We ran r2SCAN+rVV10 shifted to the HSE06 gap on Rb3Pb2Br3Cl4 (Imm2) and found that its refractive index na at 589 nm is 2.08, its index of refraction along b at a wavelength of 589 nm is 1.94 and its refractive index at 589 nm for light polarized along c is 1.91. We ran r2SCAN shifted to the HSE06 gap on monoclinic V4SnO12 (C2) and found that its n(589 nm) at 28° from the a axis is 2.04, its refractive index at 589 nm at 48° to the c axis is 2.06 and its index of refraction along b at a wavelength of 589 nm is 2.13. We ran r2SCAN shifted to the HSE06 gap on monoclinic Tc2Ac3O10 (C2/m) and found that its n(589 nm) at 23° from the a axis is 2.42, its refractive index at 589 nm at 50° to the c axis is 2.66 and its refractive index at 589 nm in a direction 21° from the b axis is 2.70. When monoclinic Ag3GdBr6 (C2) is calculated with r2SCAN+rVV10 shifted to the HSE06 gap, the refractive index at 589 nm at 34° to the c axis is 2.06, the index of refraction along b at a wavelength of 589 nm is 2.07 and the n(589 nm) at 14° from the a axis is 2.08. We ran r2SCAN+U+rVV10 shifted to the HSE06 gap on trigonal MnCaCs2Br6 (P-3m1) and found that its refractive index at 589 nm (E ⊥ c) is 1.81 and its refractive index at 589 nm for light polarized along c is 1.82. We ran r2SCAN+rVV10 shifted to the HSE06 gap on Y4Te3Se2S2 (C2/m) and found that its index of refraction along b at a wavelength of 589 nm is 2.91, its n(589 nm) at 51° from the a axis is 2.99 and its refractive index at 589 nm at 36° to the c axis is 3.67. We ran r2SCAN shifted to the HSE06 gap+SOC on orthorhombic LaPoI (Pmmn) and found that its refractive index na at 589 nm is 3.20, its index of refraction along b at a wavelength of 589 nm is 4.21 and its refractive index at 589 nm for light polarized along c is 2.85. When K4CePu3O12 (P-1) is calculated with r2SCAN shifted to the HSE06 gap, the refractive index at 589 nm at 49° to the c axis is 2.24, the refractive index at 589 nm in a direction 47° from the b axis is 2.28 and the n(589 nm) at 53° from the a axis is 2.43. We ran r2SCAN shifted to the HSE06 gap on rhombohedral LuNaO2 (R-3m) and found that its refractive index at 589 nm (E ⊥ c) is 1.89 and its refractive index at 589 nm for light polarized along c is 1.79. We ran r2SCAN shifted to the HSE06 gap on Na3NbS4 (Fdd2) and found that its refractive index na at 589 nm is 2.34, its index of refraction along b at a wavelength of 589 nm is 2.32 and its refractive index at 589 nm for light polarized along c is 2.36. We ran r2SCAN shifted to the HSE06 gap on trigonal CsAcSe2O8 (P-3) and found that its refractive index at 589 nm (E ⊥ c) is 1.61 and its refractive index at 589 nm for light polarized along c is 1.64. When orthorhombic Rb3SBr (Pnma) is calculated with r2SCAN+rVV10 shifted to the HSE06 gap, the refractive index na at 589 nm is 1.82, the index of refraction along b at a wavelength of 589 nm is 1.79 and the refractive index at 589 nm for light polarized along c is 1.82.